Calculated properties

Within LAK on r2SCAN geometries, a Zn atom (bonded to 3 O; to 4 O without the defect; 2.34 Å from the defect) at an O vacancy holding two H (charge 0; as two H on metals; the missing O was bonded to 2 In, 1 Ga and 1 Zn; nearest metals Ga at 1.8 Å, In at 2.2 Å, In at 2.3 Å, Zn at 2.3 Å and In at 3.6 Å) in amorphous InGaZnO4 quenched at 270 K/ps (remark: such values missed their lab check; a learned potential made the glass) is found to have a quadrupole coupling C_Q of ⁶⁷Zn of 48.1 MHz.